First-principles data

- Zn11IrZr (space group C2/m): r²SCAN Vzz(Zr) -3.64 ×10²¹ V/m², asymmetry parameter of the electric field gradient at Zr 0.48, Zr quadrupolar coupling constant CQ (absolute value) 15.5 MHz, highest-frequency Zr NQR line 4.46 MHz
- NpPa3Rb4O12 (space group Im-3m): r²SCAN shifted to the HSE06 gap direct absorption edge (α = 10 μm⁻¹) 5.28 eV, absorption coefficient at 589 nm from direct transitions 0.00 per μm, ideal solar cell efficiency η (thickness L = 0.5 μm, direct absorption) 0.0 %
- Ag2GeSiTe4 (space group Fmm2): r²SCAN+rVV10 average volume per atom 29.9 Å³ per atom
- K4Ba2SnP4 (space group Cc), 119Sn Mössbauer spectrum: r²SCAN+rVV10 tin isomer shift referenced to SnO2 or CaSnO3 1.51 mm/s, ΔEQ(Sn) 0.31 mm/s, Vzz(Sn) -3.45 ×10²¹ V/m², asymmetry parameter of the electric field gradient at Sn 0.76
- PtLaGe (space group Imm2): r²SCAN n(Ge 4s) per atom summed over filled states 1.4, Ge 4s-band center vs. EF (occupied states) -8.82 eV, n(Ge 4p) per atom summed over filled states 2.8, Ge 4p-band center vs. EF (occupied states) -3.07 eV
- RbRhS2O8 (space group C2/m): r²SCAN shifted to the HSE06 gap RI at 589 nm (vibration direction 46° from a) 1.75, n(589 nm) at 39° from c 1.79, refractive index along the b axis at 589 nm 1.80
- CuBiCsF6 (space group P1): r²SCAN+U Bader partial charge averaged over Cs sites 0.94 e, Bader partial charge averaged over Bi sites 2.21 e, Bader partial charge averaged over Cu sites 1.41 e, Bader partial charge averaged over F sites -0.76 e
- Ni3Mn2Sb(PO4)6 (space group P1): r²SCAN+U n(Ni 3d) per atom summed over filled states 8.1, Ni 3d-band center vs. EF (occupied states) -2.52 eV, n(Mn 3d) per atom summed over filled states 4.9, Mn 3d-band center vs. EF (occupied states) -3.91 eV, n(Sb 5s) per atom summed over filled states 0.7, Sb 5s-band center vs. EF (occupied states) -10.74 eV
- MnCo2NiN (space group P4/mmm): r²SCAN Bader partial charge averaged over Mn sites 0.91 e, Bader partial charge averaged over Co sites 0.43 e, Bader partial charge averaged over Ni sites -0.30 e, Bader partial charge averaged over N sites -1.47 e
- PtMnMgO6 (space group P-31c): r²SCAN ωp 1.95 eV, square root of the mean-square Fermi velocity 1.87 ×10⁵ m/s, ρ0λ product 26.0 ×10⁻¹⁶ Ω m², lowest Drude plasma frequency 1.45 eV, highest plasma frequency ωp in any direction 2.69 eV, ρ0λ along the best axis 14.6 ×10⁻¹⁶ Ω m²
- Ba2Mg4ZnGa3 (space group P-4m2): r²SCAN ε2^inter(0.5 eV) 62, ε2^inter(0.75 eV) 39, ε2^inter(1 eV) 33, ε2^inter(1.25 eV) 20, ε2^inter(1.5 eV) 13, ε2^inter(2 eV) 10
- CrAlO3 (space group R-3): r²SCAN+U shifted to the HSE06 gap direct absorption edge (α = 1 μm⁻¹) 5.36 eV, calculated excess of the optical onset over the energy gap 0.06 eV, direct absorption edge (α = 10 μm⁻¹) 5.53 eV, absorption coefficient at 589 nm from direct transitions 0.00 per μm, ideal solar cell efficiency η (thickness L = 0.5 μm, direct absorption) 0.0 %